{"formula": "andradite (Ca3Fe2Si3O12)", "xc": "r2SCAN+D3", "m_spin(Fe) [Bohr magnetons]": 3.98}
{"formula": "Fe2CoGa", "sg": "F-43m", "xc": "r2SCAN+rVV10", "m_spin(Fe) [Bohr magnetons]": 2.77, "m_spin(Co) [Bohr magnetons]": 1.53}